DFT results

When beryllium at an interstitial site adjacent to an iron substitutional on gallium in gallium(III) nitride (GaN) (charge +2, Cs symmetry, local vibrational mode: the 4th highest of 5, in a phonon gap) is calculated with DFT (r2SCAN), the share of the mode's kinetic energy (on an N 1.66 Å from the defect's Be) is 0.38, the share of the mode's kinetic energy (on an N 1.68 Å from the defect's Be, the higher in share of 2 such) is 0.21, the share of the mode's kinetic energy (on the defect's Be) is 0.15, the share of the mode's kinetic energy (on an N 1.68 Å from the defect's Be, the lower in share of 2 such) is 0.07, the share of the mode's kinetic energy (on a Ga 2.26 Å from the defect's Be) is 0.06 and the share of the mode's kinetic energy (on a Ga 2.27 Å from the defect's Be) is 0.03.